Computed values

HF on fluorinated r-GeO<sub>2</sub>(110) with terminal and bridging F densities of 5.6 and 5.6 nm⁻², associative (non-dissociative) adsorption at 0.93 nm⁻² by r2SCAN+rVV10 (remark: not checked against measurements; depends on the slab's thickness) -> adsorption energy, defined as E(adsorbate/surface) − E(surface) − E(free adsorbate) -0.35 eV
NH<sub>3</sub>-adsorbed hydroxylated bixbyite Y<sub>2</sub>O<sub>3</sub> (111) surface, 3.1 bridging OH groups/nm², associative (non-dissociative) adsorption at 0.52 nm⁻² by rev-vdW-DF2//r2SCAN+rVV10 (remark: not checked against measurements; a bond of the surface opens) -> adsorption energy, defined as E(adsorbate/surface) − E(surface) − E(free adsorbate) -0.79 eV